Calculated properties

Compound	Case	Theory	Result	experiment
w-InN(11$\bar{2}$0)	3.6 Å thick	DFT-PBEsol	electron affinity χ 4.46 eV	InN (P63mc): electron affinity 5.8 eV (approximate)
3R-MoS$_{2}$	isolated sheet, 5L	DFT-PBEsol	electron effective mass 0.71 m₀	-